DFT results

optB88-vdW on rev-vdW-DF2 geometries predicts that an ordered monolayer of the thiol C8H18S (R-SH → RS* + H*, R = octyl, H* on a surface anion) on pristine (101̄0) face of GaN (remark: this kind of calculation missed its lab check) has a packing density with the lowest energy per molecule (out of 2.43, 3.04 and 4.06) of 3.04 molecules/nm².

optB88-vdW on rev-vdW-DF2 geometries gives an ordered monolayer of the sulfonic acid C8H18O3S (R-SO3H → RSO3* + H*, R = octyl, H* on a surface anion) on Al₂O₃(0001) (α phase, clean surface) (remark: this kind of calculation missed its lab check) a packing density with the lowest energy per molecule (out of 2.56, 3.41 and 5.11) of 3.41 molecules/nm².

optB88-vdW on rev-vdW-DF2 geometries predicts that an ordered monolayer of the thiol C12H10S (R-SH → RS* + ½ H2, R = biphenyl-4-yl) on pristine Mo(110) (remark: this kind of calculation missed its lab check) has a packing density with the lowest energy per molecule (out of 3.58, 4.09 and 4.77) of 3.58 molecules/nm².

optB88-vdW on rev-vdW-DF2 geometries gives an ordered monolayer of the phosphonic acid C12H27O3P (R-PO(OH)2 → RPO3H* + H*, R = dodecyl, H* on a surface anion) on pristine (101) face of TiO₂ in the anatase structure (remark: this kind of calculation missed its lab check; at one density or more, protons moved, so the layer isn't quite the equation's product) a packing density with the lowest energy per molecule (out of 2.58, 3.45 and 5.17) of 2.58 molecules/nm².